Formula, Method, Remark, Result
X1-La2SiO5(100)/cubic AlP(111)A, r2SCAN+rVV10, -, W_sep 1.50 J/m2; closest atomic contact across the interface 1.82 Å; interface dipole -2.23 eV
fcc Cu(110)/cubic BeSe(110), r2SCAN+rVV10, this method failed a lab check: work of separation, W_sep 1.14 J/m2